Calculated properties

Calculations on an Al-on-Zr antisite in AlZr3 (space group No. 221) with PBEsol + dilute-defect thermodynamics with r2SCAN vibrations (remark: not checked against measurements) yield a log10 of the equilibrium defect site fraction (per lattice site) at 400 °C, on-stoichiometry of -5.8, a log₁₀ of the thermal-equilibrium defect concentration per lattice site at 400 °C for an 0.2 at.% Al excess of -2.7 and a log₁₀ of the thermal-equilibrium defect concentration per lattice site at 400 °C for an 0.2 at.% Zr excess of -9.0. With r2SCAN + dilute-defect thermodynamics with r2SCAN vibrations, we obtain for Al vacancy in Pd2Al3 (space group P-3m1) (site of multiplicity 2 and symmetry 3m.) (remark: this method missed its lab check on diffusion in compounds) a log10 of the equilibrium defect site fraction (per lattice site) at 400 °C, on-stoichiometry of -17.5, a log₁₀ of the thermal-equilibrium defect concentration per lattice site at 400 °C for an 0.2 at.% Al excess of -18.1 and a log₁₀ of the thermal-equilibrium defect concentration per lattice site at 400 °C for an 0.2 at.% Pd excess of -16.5. With PBEsol + dilute-defect thermodynamics with r2SCAN vibrations, we obtain for Si on Ru's site in Ru2Si (space group Pnma) (site of multiplicity 4 and symmetry .m., lowest such form found) (remark: not checked against measurements) a log10 of the equilibrium defect site fraction (per lattice site) at 400 °C, on-stoichiometry of -7.3, a log₁₀ of the thermal-equilibrium defect concentration per lattice site at 400 °C for an 0.2 at.% Ru excess of -12.0 and a log₁₀ of the thermal-equilibrium defect concentration per lattice site at 400 °C for an 0.2 at.% Si excess of -2.7. Calculations on a Lu-on-Si antisite in LuSi (space group No. 63) with RPBE + dilute-defect thermodynamics with r2SCAN vibrations (remark: not checked against measurements) yield a log10 of the equilibrium defect site fraction (per lattice site) at 400 °C, on-stoichiometry of -30.6, a log₁₀ of the thermal-equilibrium defect concentration per lattice site at 400 °C for an 0.2 at.% Lu excess of -9.0 and a log₁₀ of the thermal-equilibrium defect concentration per lattice site at 400 °C for an 0.2 at.% Si excess of -44.4. Calculations on Al on Ni's site paired with interstitial Ni in Al3Ni (space group Pnma) (lowest such form found) with r2SCAN + dilute-defect thermodynamics with r2SCAN vibrations (remark: not checked against measurements) yield a log10 of the equilibrium defect site fraction (per lattice site) at 400 °C, on-stoichiometry of -14.1, a log₁₀ of the thermal-equilibrium defect concentration per lattice site at 400 °C for an 0.2 at.% Al excess of -12.4 and a log₁₀ of the thermal-equilibrium defect concentration per lattice site at 400 °C for an 0.2 at.% Ni excess of -15.4. With RPBE + dilute-defect thermodynamics with r2SCAN vibrations, we obtain for Hf_Si antisite paired with an Si interstitial in Hf2Si (space group No. 140) (most stable of the geometries considered) (remark: not checked against measurements) a log10 of the equilibrium defect site fraction (per lattice site) at 400 °C, on-stoichiometry of -49.7, a log₁₀ of the thermal-equilibrium defect concentration per lattice site at 400 °C for an 0.2 at.% Hf excess of -42.4 and a log₁₀ of the thermal-equilibrium defect concentration per lattice site at 400 °C for an 0.2 at.% Si excess of -54.6. With RPBE + dilute-defect thermodynamics with r2SCAN vibrations, we obtain for Pt vacancy in PtAl2 (space group Fm-3m) (remark: the same calculation in r2SCAN missed its lab check on diffusion in compounds) a log10 of the equilibrium defect site fraction (per lattice site) at 400 °C, on-stoichiometry of -12.3, a log₁₀ of the thermal-equilibrium defect concentration per lattice site at 400 °C for an 0.2 at.% Al excess of -7.8 and a log₁₀ of the thermal-equilibrium defect concentration per lattice site at 400 °C for an 0.2 at.% Pt excess of -15.0. With r2SCAN + dilute-defect thermodynamics with r2SCAN vibrations, we obtain for interstitial Al in Al5W (space group P6322) (Al-Al dumbbell on Al's site, lowest such form found) (remark: not checked against measurements) a log10 of the equilibrium defect site fraction (per lattice site) at 400 °C, on-stoichiometry of -32.3, a log₁₀ of the thermal-equilibrium defect concentration per lattice site at 400 °C for an 0.2 at.% Al excess of -30.9 and a log₁₀ of the thermal-equilibrium defect concentration per lattice site at 400 °C for an 0.2 at.% W excess of -33.9.